DFT results

Compound & Space group & System & Method & Remark & Substitutional energy [eV] \\
\hline
rhombohedral CGe3Si3Sn & R3m, rhombohedral & In atom occupying a Sn lattice site, substituted fraction x = 1/4 & MS1 & doubtful: it includes the strain energy of another functional's geometry & 0.25 \\
orthorhombic Ge3Mo2Si5V2 & Amm2, orthorhombic & Ti atom occupying a vanadium lattice site (next to 3 Ge and 7 Si), substituted fraction x = 1/6 & MS-PBEl & doubtful: it includes the strain energy of another functional's geometry & -0.08 \\
MgSc2Zr & P4/mmm & Hf substituting for Zr, 1 in 8 & HSE & - & 0.07 \\
trigonal Al3Cu2 & P-3m1, trigonal & Pd atom occupying a Cu lattice site, substituted fraction x = 1/12 & GGA-PBEsol & doubtful & -1.74 \\
K2BaThS4 & P2/m & Nb substituting for Th, 1 in 4 & r2SCAN+rVV10 & - & 4.48 \\
Ti3NTe & Cmcm & Zr substituting for Ti (site 2 of 2), 1 in 18 & GGA-PBEsol & - & 0.08 \\
Ag2BiSbSe4 & Imma & I substituting for Se (next to 3 Ag, 1 Bi and 2 Sb), 1 in 16 & r2SCAN+SOC & doubtful: it includes the strain energy of another functional's geometry & 0.60 \\
tetragonal Ge2MnVZr2 & P-4m2, tetragonal & Fe atom occupying a Mn lattice site, substituted fraction x = 1/4 & r²SCAN & doubtful & 0.55 \\